{"formula": "ordered Ba0.5Sr0.5ZnSi0.5Sn0.5 (11-20) surface", "sg": "#156", "case": "film 4.4 angstroms in thickness", "xc": "r2SCAN+SOC", "remark": "doubtful: it includes the strain energy of another functional's geometry", "E_surf [J m-2]": 0.74}
{"formula": "VSe2", "sg": "#194", "xc": "HSE06+D3(BJ)", "calculated energy gap [eV]": 0.00}
{"formula": "Y2Sc3InN6", "sg": "P4mm", "xc": "r2SCAN", "cell length a [angstrom]": 3.307, "unit cell dimension c [angstrom]": 14.03}
{"formula": "NaAuO2", "sg": "#63", "case": "neutral vacancy on the Au sublattice, 48 atoms per supercell", "xc": "HSE06", "calculated maximum gap around the Fermi energy [eV]": 1.612, "calculated energy gap between occupied and unoccupied states [eV]": 0.590, "total spin moment m_s of the cell [μB]": 3, "maximum spin magnetic moment on a single atom [μB]": 0.691}
{"formula": "CdHg4S2Se3", "sg": "I-4m2", "xc": "vdW-DF3-opt1", "remark": "doubtful: it includes the strain energy of another functional's geometry", "heat of formation [eV per atom]": -0.26}
{"formula": "GdPd2Si2", "sg": "Fmmm", "xc": "PBEsol", "cell volume per atom [A^3/atom]": 16.8}
{"formula": "V3Te2", "sg": "#139", "xc": "rVV10", "remark": "without LO-TO splitting", "highest Γ-point phonon frequency [cm-1]": 323}
{"formula": "Sc3Rh2PdGa3 (10-10) surface", "sg": "#189", "case": "film 18.6 angstroms in thickness", "xc": "HSE06", "remark": "doubtful: it includes the strain energy of another functional's geometry", "E_surf [J m-2]": 1.77}
{"formula": "Hf2Co3Si4 (001) surface", "sg": "#14", "case": "film 9.6 angstroms in thickness", "xc": "r2SCAN-L", "remark": "doubtful: it includes the strain energy of another functional's geometry", "E_surf [J m-2]": 2.20}
{"formula": "ordered MgSe0.5Te0.5 (110) surface", "sg": "#123", "case": "film 8.6 angstroms in thickness", "xc": "mBEEF", "E_surf [J m-2]": 0.21}
{"formula": "Ta6CrRu (100) surface", "sg": "#139", "case": "film 6.7 angstroms in thickness", "xc": "r2SCAN+rVV10", "E_surf [J m-2]": 3.24}
{"formula": "UGa3", "sg": "#221", "case": "Cd-for-Ga substitution, 1 in every 24 substituted", "xc": "rMS-RPBEl", "average DOS within approximately ±0.4 eV of the Fermi level [states/eV per atom]": 1.072, "total spin moment m_s of the cell [μB]": 0.000, "maximum spin magnetic moment on a single atom [μB]": 2.182}
{"formula": "Ga7P3As4", "sg": "R3", "case": "Hg substituting for Ga (site 3 of 3), 1 in 14", "xc": "r2SCAN", "cell length a [angstrom]": 10.45, "unit cell dimension c [angstrom]": 9.744, "average nearest-neighbor distance at the 4-coordinate dopant site [angstrom]": 2.581, "lattice volume change on a per-atom basis [%]": 1.432}
{"formula": "PbGe3Se3Te", "sg": "#8", "xc": "MACE-MPA-0 (machine-learned potential)", "remark": "doubtful: this method may have relaxed the cell to another structure than the given one", "cell volume per atom [A^3/atom]": 26.4}
{"formula": "Ni2SnO4", "sg": "#227", "xc": "rigid-ion Morse (force field)", "cell volume per atom [A^3/atom]": 11.3}
{"formula": "TiFeCuAl", "sg": "#216", "xc": "PET-OMat-S (machine-learned potential)", "B_0 [GPa]": 132}
{"formula": "RaCa2As2 (10-11) surface", "sg": "#164", "case": "film 11.2 angstroms in thickness", "xc": "vdW-DF-cx", "remark": "doubtful: it includes the strain energy of another functional's geometry", "E_surf [J m-2]": 0.54}
{"formula": "MgLaCuAs2", "sg": "#156", "xc": "HSE06", "conduction-band effective mass [m0]": 0.47}
{"formula": "Mg2In4Ga", "sg": "#1", "case": "Si-for-In substitution (site 8 of 8), 1 in every 16 substituted", "xc": "r2SCAN", "cell length a [angstrom]": 6.349, "b [angstrom]": 7.159, "unit cell dimension c [angstrom]": 7.646, "average nearest-neighbor distance at the 12-coordinate dopant site [angstrom]": 3.136, "lattice volume change on a per-atom basis [%]": -1.442}
{"formula": "IrPtGe2", "sg": "P21/m", "case": "(010) surface, 5.5 Å film", "xc": "WC", "remark": "doubtful", "average DOS within approximately ±0.2 eV of the Fermi level [states/eV per atom]": 0.503}
{"formula": "CoCuO3", "sg": "#148", "xc": "PBEsol+DMFT", "maximum long-time d-shell magnetic moment in the paramagnetic phase [μB]": 0.563, "largest unscreened (instantaneous) d-shell local moment [μB]": 1.462, "quasiparticle mass enhancement": 2.222}
{"formula": "IrPTe", "sg": "P21/c", "case": "(001) surface, 6.0 Å film", "xc": "LDA", "work function φ [eV]": 4.96}
{"formula": "K3Na2I5", "sg": "Immm", "case": "(100) surface, 9.5 Å film", "xc": "PBEsol", "electron affinity χ [eV]": 2.09}
{"formula": "TlHfS2F (100) surface", "sg": "#11", "case": "film 15.0 angstroms in thickness", "xc": "TM", "VBM depth below vacuum [eV]": 6.08}
{"formula": "Ru2Co2PtAl5", "sg": "P4mm", "case": "neutral Al vacancy (site 1 of 5), 40-atom cell, from the pure elements", "xc": "r2SCAN", "energy of formation [eV]": 2.83}
{"formula": "Hf3MoRu2 (110) surface", "sg": "#123", "case": "film 4.5 angstroms in thickness", "xc": "r2SCAN+SOC", "remark": "doubtful: it includes the strain energy of another functional's geometry", "E_surf [J m-2]": 2.27}
{"formula": "Ti2Pd2Sn (0001) surface", "sg": "#166", "case": "film 4.7 angstroms in thickness", "xc": "PBEsol", "E_surf [J m-2]": 1.81}
{"formula": "CaPdGe (010) surface", "sg": "#14", "case": "film 8.6 angstroms in thickness", "xc": "HSE06", "calculated energy gap [eV]": 0.00}
{"formula": "In3GaAl2As6", "sg": "#6", "case": "Ge-for-Al substitution (site 2 of 2), 1 in every 4 substituted", "xc": "r2SCAN", "remark": "doubtful", "ΔE_sub [eV]": 1.88}
{"formula": "ordered Zr2.5Ti0.5Zn2", "sg": "#123", "xc": "HSE12", "calculated energy gap [eV]": 0.00}
{"formula": "SiSbSe3", "sg": "#148", "xc": "HSE12", "calculated energy gap [eV]": 1.18}
{"formula": "Nb5Si4", "sg": "#193", "case": "Ge-for-Si substitution (8-fold site), 1 in every 16 substituted", "xc": "SG4", "average DOS within approximately ±0.4 eV of the Fermi level [states/eV per atom]": 0.540}